Computed values

Within transition-state theory on r²SCAN+rVV10, the reaction MoO2Cl2 → MoO2Cl* + Cl* at a full inhibitor layer of bis(dimethylamino)dimethylsilane (bound by SiMe2(NMe2)2 → SiC4H12N* + C2H6N*; 1.3 per nm²), less one molecule per cell, on bare c-TaN(100) (distorted) (1.54 nm² supercell, gas pressure 10 Pa) (remark: not checked against measurements; the ideal slab's distortion is peculiar to this cell; with estimated vibrations) is found to have an Arrhenius activation energy at 400 °C, relative to the adsorbed state of 0.49 eV, a log10 of the prefactor of the reaction from the adsorbed state in s⁻¹ at 400 °C of 13.2 and a log k (base 10, k in s⁻¹) for the surface reaction from the adsorbed state at 400 °C of 9.6.
Within transition-state theory on r²SCAN+rVV10 (no better than guessing on published processes), the initial uptake of Si(NCO)4 with no inhibitor on uncovered Cu(111) compared with a SiOCH surrogate, methylated amorphous SiO<sub>2</sub> carrying 2.8 Si-bound CH<sub>3</sub> and 1.4 OH per nm² (P<sub>prec</sub> = 10 Pa) (remark: this method missed its lab check on sticking probabilities; first steps on ideal surfaces, not a film's selectivity; one patch of a glass that a learned potential made; the slab may have a lower form; this approach missed its lab check on selectivity; uptake on Cu(111) may be too high) is found to have a log10 of the ratio of the uptake rate on Cu(111) to that on SiOCH at 150 °C of 3.3 and a log10 of the ratio of the uptake rate on Cu(111) to that on SiOCH at 250 °C of 2.6.
Within transition-state theory on r²SCAN+rVV10 (no better than guessing on published processes), the initial uptake of Hf(NO3)4 with no inhibitor on bare cubic TaN(100), distorted versus amorphous SiO2 with 4.1 OH per nm² (P<sub>prec</sub> = 10 Pa) (remark: this method missed its lab check on sticking probabilities; first steps on ideal surfaces, not a film's selectivity; one patch of a glass that a learned potential made; the slab has a lower form; this approach missed its lab check on selectivity; uptake on TaN(100) may be too high) is found to have a decimal log of the ratio of uptake rates on TaN(100) and on SiO<sub>2</sub> at 250 °C of 2.6 and a decimal log of the ratio of uptake rates on TaN(100) and on SiO<sub>2</sub> at 350 °C of 3.2.
Within transition-state theory on r²SCAN+rVV10, the reaction [C4H4N]* + Mo(CO)6 → [C4H4N]Mo(CO)5* + CO at a full inhibitor layer of pyrrole (bound by pyrrole → C4H4N* + ½ H2; 3.9 per nm²), less one molecule per cell, on bare TiN(100) (1.78 nm² cell, gas at 10 Pa) (remark: not checked against measurements; from a constrained structure, not a true saddle; with estimated vibrations) is found to have a log10 of the prefactor of the reaction from the adsorbed state in s⁻¹ at 250 °C of 13.1.
The reaction Mo(CO)6 → Mo(CO)5* + CO on Si<sub>0.5</sub>Ge<sub>0.5</sub>(100) with OH on the Si end and H on the Ge end of each dimer, placed on alternate sides of the row (1.22 nm² supercell, gas pressure 10 Pa) was studied in transition-state theory on r²SCAN+rVV10 (remark: this method missed its lab check on sticking probabilities; one random arrangement of the alloy), where its lg(r<sub>net</sub> / s⁻¹) per site, competing pathways excluded, T = 150 °C equals -9.2, its lg(r<sub>net</sub> / s⁻¹) per site, competing pathways excluded, T = 250 °C equals -7.5, its lg(r<sub>net</sub> / s⁻¹) per site, competing pathways excluded, T = 350 °C equals -6.4 and its lg(r<sub>net</sub> / s⁻¹) per site, competing pathways excluded, T = 450 °C equals -5.5.
The reaction O-H* + MoF6 → O-MoF5* + HF (with that O pulled off the surface in the product's settled form) on hydroxylated hexagonal La2O3(0001), with 10.0 OH per nm² (1.20 nm² cell, gas at 10 Pa) was studied in transition-state theory on r²SCAN+rVV10 (remark: this method missed its lab check on sticking probabilities; a higher saddle may lie on the way; an unconfirmed saddle; an upper limit; includes a surface proton's move; the slab has a lower form; the surface has many forms, and lower ones may exist), where its log10 of the prefactor of the reaction from the adsorbed state in s⁻¹ at 250 °C equals 11.9 and its log k (base 10, k in s⁻¹) for the surface reaction from the adsorbed state at 250 °C equals -4.7.
Within rev-vdW-DF2//r²SCAN+rVV10, the reaction O-H* + MoO2Cl2 → O-MoO2Cl* + HCl at a full inhibitor layer of (dimethylamino)trimethylsilane (bound by SiMe3(NMe2) + H* → SiC3H9* + C2H7N; 2.3 per nm²) on hydroxylated rutile SnO<sub>2</sub>(110) carrying 4.7 terminal OH per nm² and 4.7 bridging OH per nm² (slab cell with a surface area of 1.29 nm²) (remark: not checked against measurements; sensitive to the slab's thickness) is found to have a ΔE<sub>rxn</sub> (separated reactants → separated products) of 1.21 eV.
Within r²SCAN+rVV10, H2 adsorbed on hydroxylated monoclinic ZrO2(-111), with 4.5 bridging OH per nm², carrying the product of Ru(acac)2(CO)2 → Ru(acac)(CO)2* + acac* (1.33 nm² cell) (remark: not checked against measurements; the precursor's own reaction is doubtful) is found to have a molecular E<sub>ads</sub>, negative for exothermic adsorption of -0.08 eV.
Within transition-state theory on optB88-vdW//r²SCAN+rVV10, the reaction Ru(PhEt)(Et-chd) → Ru(PhEt)* + Et-chd* (Ru(PhEt)(Et-chd) = (1-ethyl-1,4-cyclohexadiene)(ethylbenzene)ruthenium) at a full inhibitor layer of acetic acid (bound by AcOH → C2H3O2* + ½ H2; 6.7 per nm²) on bare Cu(111) slab (1.48 nm² supercell, gas pressure 10 Pa) (remark: not checked against measurements; a surface atom is drawn up, over an unknown barrier; from a constrained structure, not a true saddle; with estimated vibrations) is found to have a log k (base 10, k in s⁻¹) for the surface reaction from the adsorbed state at 250 °C of -7.8.
Aniline adsorbed on dimerized Ge(100)-(2×1) surface saturated with one H atom per dimer atom (slab cell with a surface area of 1.28 nm²) was studied in HSE06-D3(BJ)//r²SCAN+rVV10 (remark: not checked against measurements), where its molecular E<sub>ads</sub>, negative for exothermic adsorption equals -0.50 eV.
Within transition-state theory on optB88-vdW//r²SCAN+rVV10, Mo(C6H6)2 adsorbed on a full inhibitor layer of acetylacetone (enol) (bound by Hacac + NH2* → C5H7O2* + NH3; 3.4 per nm²), less one molecule per cell, on a-Si<sub>3</sub>N<sub>4</sub> surface bearing 4.3 NH<sub>2</sub> groups and 4.3 NH groups per nm² (1.16 nm² supercell, gas pressure 10 Pa) (remark: not checked against measurements; a structure isn't fully relaxed; one patch of a glass that a learned potential made; the slab has a lower form; with estimated vibrations) is found to have a log10 of the equilibrium site occupancy (fraction of sites) by the intact molecule at 250 °C, neglecting reactions of -4.6.
The reaction O-H* + Hf(MeCp)2Me(OMe) → O-Hf(MeCp)2(OMe)* + CH4 (Hf(MeCp)2Me(OMe) = methoxo(methyl)bis(methylcyclopentadienyl)hafnium) at a full inhibitor layer of ethanol (bound by EtOH + OH* → C2H5O* + H2O; 5.9 per nm²), less one molecule per cell, on OH-terminated amorphous HfO<sub>2</sub> (6.7 OH nm⁻²) (1.19 nm² supercell, gas pressure 10 Pa) was studied in transition-state theory on rev-vdW-DF2//r²SCAN+rVV10 (remark: not checked against measurements; a spectator ligand has slipped on or left its metal; one patch of a glass that a learned potential made; with estimated vibrations), where its Arrhenius activation energy at 250 °C, relative to the adsorbed state equals 2.49 eV, its log k (base 10, k in s⁻¹) for the surface reaction from the adsorbed state at 250 °C equals -13.9, its log10 k<sub>r</sub> (reverse reaction, k<sub>r</sub> in s⁻¹) at 250 °C equals -3.9 and its log10 of the fraction of impinging molecules that react at 250 °C equals -26.0.
MoO2Cl2 adsorbed on a full inhibitor layer of butanal (bound by butanal → C4H7O* + ½ H2; 3.8 per nm²) on bare Ru(0001) (1.57 nm² cell) was studied in transition-state theory on r²SCAN+rVV10 (remark: not checked against measurements; with estimated vibrations), where its E<sub>a</sub>(molecular desorption, 400 °C) in the Arrhenius rate law equals 1.39 eV, its log10(k<sub>des</sub>/s⁻¹) for molecular desorption at 250 °C equals 4.0, its log10(k<sub>des</sub>/s⁻¹) for molecular desorption at 400 °C equals 7.0 and its log10(k<sub>des</sub>/s⁻¹) for molecular desorption at 550 °C equals 8.9.
The initial uptake of MoOCl4 with no inhibitor on bare Mo(110) versus aminated monoclinic HfO2(001), with 3.8 bridging NH2 and 3.8 bridging OH per nm² (P<sub>prec</sub> = 10 Pa) was studied in transition-state theory on r²SCAN+rVV10 (no better than guessing on published processes) (remark: this method missed its lab check on sticking probabilities; first steps on ideal surfaces, not a film's selectivity; the slab has a lower form; this approach missed its lab check on selectivity; uptake on Mo(110) may be too high; uptake on nitrided HfO2 is rough), where its log10 of the uptake rate on Mo(110) over that on nitrided HfO2 (250 °C) equals 0.0, its log10 of the uptake rate on Mo(110) over that on nitrided HfO2 (400 °C) equals 0.1 and its log10 of the uptake rate on Mo(110) over that on nitrided HfO2 (550 °C) equals 0.3.
The reaction MoO2(acac)* + H2 → MoHO2* + Hacac on amorphous MoO3 with 4.1 OH per nm² (a model of molybdenum's native oxide), carrying the product of O-H* + MoO2(acac)2 → O-MoO2(acac)* + Hacac (slab cell with a surface area of 1.46 nm²) was studied in optB88-vdW//r²SCAN+rVV10 (remark: not checked against measurements; from a constrained structure, not a true saddle; one patch of a glass that a learned potential made; the precursor's own reaction is doubtful), where its activation barrier from the adsorbed state equals 1.52 eV and its ΔE<sub>TS</sub> (vs. separated reactants) equals 1.39 eV.
Within r²SCAN+rVV10, the reaction Hf(NMe2)4 → Hf(NMe2)3* + NMe2* (Hf(NMe2)4 = tetrakis(dimethylamido)hafnium) at a full inhibitor layer of aniline (bound by aniline → C6H6N* + H*; 2.7 per nm²) on NiSi(010) (bare, space group Pnma, shortest axis b) (slab cell with a surface area of 1.13 nm²) (remark: not checked against measurements; from a constrained structure, not a true saddle; the slab has a lower form) is found to have a ΔE<sub>TS</sub> (vs. separated reactants) of 1.67 eV, an activation barrier from the adsorbed state of 2.73 eV and an increase in TS energy caused by the inhibitor, relative to the uninhibited surface, each at its best site of 4.31 eV.